Calculated properties

- Sr2CaP2 in No. 36: r²SCAN+rVV10 Pugh ratio (K/G) 1.77, longitudinal acoustic velocity 4.84 km/s, speed of sound (transverse waves) 2.74 km/s, v_m 3.05 km/s, θ_D 293 K, glass limit of κ_lat 0.60 W m⁻¹ K⁻¹